Simulation summary

formula; symmetry; system; theory; remark; surface energy [J/m^2]
In₃PSb₂ (010); Cm; film thickness 13.4 Å; MACE-MPA-0 (machine-learned potential); -; 0.41
Ga₂Au₂Y (100); I4/mmm; film thickness 6.0 Å; r2SCAN+SOC; -; 1.24
Sc2ZrO; P63/mmc; (11-20) surface, 4.7 Å film; hybrid DFT (HSE06); doubtful: it includes the strain energy of another functional's geometry; 1.47
Al₄GaAs₄Sb (100); I4̄m2; film thickness 4.1 Å; r2SCAN+rVV10; doubtful: it includes the strain energy of another functional's geometry; 0.72
NiCuSrP₂ (100); I4̄m2; film thickness 6.0 Å; rMS-RPBEl; doubtful: it includes the strain energy of another functional's geometry; 0.94
BaAu3Bi3; P63/m; (0001) surface, 12.0 Å film; hybrid DFT (HSE06); doubtful: it includes the strain energy of another functional's geometry; 0.37
ruthenium trioxide (112̄0); P6₃22; film thickness 4.7 Å; MACE-MPA-0 (machine-learned potential); -; -0.01
KAgC2; P4/mmm; (110) surface, 9.0 Å film; r2SCAN+rVV10; -; 0.25
Heusler AlCo₂Ta (110); -; film thickness 4.2 Å; HISS; doubtful: it includes the strain energy of another functional's geometry; 2.65
TiNi (001); Pnma; film thickness 10.1 Å; SevenNet-l3i5 (machine-learned potential); -; 1.32
Ni₅Fe₄Mn (101); P4/m; film thickness 8.9 Å; MEAM (force field); -; 2.35
Hf₅Te₄ (110); I4/m; film thickness 22.5 Å; N12; doubtful: it includes the strain energy of another functional's geometry; 0.56
VZr₂N₃ (010); Immm; film thickness 4.5 Å; MACE-MPA-0 (machine-learned potential); -; 1.36
Ga₃CoTi₂ (101̄0); P6₃/mmc; film thickness 8.7 Å; r2SCAN+rVV10; -; 1.81
Sr₃AsSb (100); Pmmn; film thickness 7.1 Å; PET-OMAD-S+D3(BJ) (machine-learned potential); -; 0.97
ZnPd₄Pt₄ (110); I4/mmm; film thickness 17.4 Å; WC; doubtful: it includes the strain energy of another functional's geometry; 1.94